| Formula | Space group | Method | Result |
|---|---|---|---|
| Ba2In3Ga4Sn | P-4m2 | DFT-r2SCAN | interband part of Im ε(ω) at a photon energy of 0.5 eV 42; interband part of Im ε(ω) at a photon energy of 0.75 eV 34; interband part of Im ε(ω) at a photon energy of 1 eV 29; interband part of Im ε(ω) at a photon energy of 1.25 eV 27; interband part of Im ε(ω) at a photon energy of 1.5 eV 27; interband part of Im ε(ω) at a photon energy of 2 eV 25 |
| YScRh<sub>2</sub> | #225 | DFT-r2SCAN | interband part of Im ε(ω) at a photon energy of 3 eV 6.6; interband part of Im ε(ω) at a photon energy of 5 eV 11 |
| Sr3Ag4In4 | Immm | DFT-r2SCAN | interband part of Im ε(ω) at a photon energy of 3 eV 4.5; interband part of Im ε(ω) at a photon energy of 5 eV 3.6 |
| Sr<sub>2</sub>Au<sub>4</sub>InAl<sub>3</sub> | #115 | DFT-r2SCAN | interband part of Im ε(ω) at a photon energy of 3 eV 5.1; interband part of Im ε(ω) at a photon energy of 5 eV 5.3 |
| MgNi<sub>6</sub>Zn<sub>5</sub> | #71 | DFT-r2SCAN | interband part of Im ε(ω) at a photon energy of 3 eV 6.6; interband part of Im ε(ω) at a photon energy of 5 eV 6.2 |
| InGa<sub>4</sub>Al | #12 | DFT-r2SCAN | interband part of Im ε(ω) at a photon energy of 3 eV 8.7; interband part of Im ε(ω) at a photon energy of 5 eV 1.6 |
| YAg | Pm-3m | DFT-r2SCAN | interband part of Im ε(ω) at a photon energy of 3 eV 5.6; interband part of Im ε(ω) at a photon energy of 5 eV 5.3 |
| Zr2Ni4Al3 | Cmce | DFT-r2SCAN | interband part of Im ε(ω) at a photon energy of 0.5 eV 84; interband part of Im ε(ω) at a photon energy of 0.75 eV 55; interband part of Im ε(ω) at a photon energy of 1 eV 39; interband part of Im ε(ω) at a photon energy of 1.25 eV 32; interband part of Im ε(ω) at a photon energy of 1.5 eV 27; interband part of Im ε(ω) at a photon energy of 2 eV 20 |